Calculated properties

Task: estimate the r²SCAN result for the F_O defect in amorphous Ga2O3 (total charge +1, fluoride configuration, F bonded 1.84 Å from one Ga and 1.98 Å from another) (remark: a learned potential made the glass).
Answer: maximum harmonic wavenumber ν̃_max of the defect atoms, host held fixed 561 1/cm and AIM charge q(F) of that atom -0.79 e

Task: estimate the r²SCAN result for Cl on O's site in amorphous In-Ga-Zn oxide (In:Ga:Zn = 1:3:2) (charge +1, as a chloride ion, with Cl bonded to Ga at 2.25 Å, Zn at 2.46 Å, Zn at 2.70 Å) (remark: a learned potential made the glass).
Answer: maximum harmonic wavenumber ν̃_max of the defect atoms, host held fixed 308 1/cm and AIM charge q(Cl) of that atom -0.63 e